According to r2SCAN+rVV10, the reaction BuCCH → C6H10* (in which its C bonds to the surface's N; BuCCH = 1-hexyne) on bare TiN(100) slab (slab cell with a surface area of 1.16 nm²) has a d(C–N) of the new bond in the product of 1.44 Å.
At the r2SCAN+rVV10 level, the reaction SiCl4(g) → SiCl3* + Cl* (dissociative adsorption) at two neighbouring top atoms (bare Si and bare Si) on otherwise H-passivated Si(111) surface (lateral cell area of 1.15 nm²) shows a d(Si–Si) at the TS (bond formed) of 3.07 Å, a R(Cl-Si) in the transition-state geometry, new bond of 3.06 Å, a TS bond length of the Si–Cl bond that is cleaved of 2.09 Å and a lower limit of the transition-state imaginary frequency of 124 cm⁻¹.
According to HSE06 hybrid DFT, wurtzite GaN with Zr on 12.5% of the cation sites and compensating vacancies on 4.17% of the cation sites (stress-free, one quasi-random Ga40Zr6N48 cell) (remark: this method missed its lab check) has a theoretical energy band gap (counting any defect levels) of 2.8 eV.
According to RPBE ΔSCF on r2SCAN+rVV10 geometries, a C atom (bonded to 3 H and N; C-N 1.41 Å; one of 2 alike) of intact adsorbed SiMe2(NMe2)2 on Ru(0001) slab with an ordered (2×2) overlayer of O adatoms in threefold hcp positions (¼ monolayer) (surface concentration Γ = 0.99 nm⁻²) (remark: not checked against measurements) has a ΔBE(C 1s) vs. C bonded to 3 H and N in Me2Si(NMe2)2(g) after adding Φ of the adsorbate-free surface of -0.82 eV.
According to LC-ωPBE-D3(BJ)/SMD//B3LYP-D4, the aqueous cleavage of the Si-O bond of SiF-O at a corner of the cage Si4O6, whose other corners bear H (a cluster model of SiO2) by HF2⁻ (associative pathway, 3 additional explicit waters, etchant concentration 1 mol/L) (remark: this method missed its lab check) has a Δ‡G at 25 °C (greatest increase from the reactants or any preceding local minimum) of 39.0 kJ/mol and a log10 of the pseudo-first-order Eyring rate constant per bond in s⁻¹ at 25 °C and 1 mol/L etchant of 6.0.
According to rev-vdW-DF2, one tantalum atom replacing a host atom in the outermost atomic plane of the stepped (321) face of molybdenum has a height of Ta relative to the top atomic plane of the clean surface of 0.10 Å, a Ta displacement from the ideal lattice site of 0.10 Å, a r(Ta–nearest Mo) of 2.62 Å, a Bader charge on Ta of 0.27 e and a maximum host-atom displacement of 0.03 Å.
At the r2SCAN + transition-state theory with r2SCAN vibrations level, NiSi in Pnma (stoichiometric composition) (remark: this method missed its lab check on diffusion in compounds; a lower path may exist) shows a local Arrhenius slope at 300 °C, as an activation energy, of the net-transport (not tracer) diffusivity of Si in the b direction of 2.37 eV, a log10 of the mass-transport (non-tracer) diffusion coefficient of Si along the b axis in cm²/s at 100 °C of -34.4, a log10 of the mass-transport (non-tracer) diffusion coefficient of Si along the b axis in cm²/s at 300 °C of -23.2, a log10 of the mass-transport (non-tracer) diffusion coefficient of Si along the b axis in cm²/s at 400 °C of -20.1, a pre-exponential D_0 for net mass transport of Si along [010], non-tracer of 0.005 cm²/s and an activation volume of the non-tracer, net-transport diffusivity of Si in the [010] direction of 0.93 atomic volumes.
According to optB88-vdW//rev-vdW-DF2, Ta(CH₃OH)(NH₂)* → Ta(NH₂)* + CH₃OH* on the N-terminated ε-TaN(101̄1) surface (remark: the same calculation in rev-vdW-DF2 missed its lab check) has an E_TS − E_IS, with the adsorbed reactant as initial state of 0.70 eV.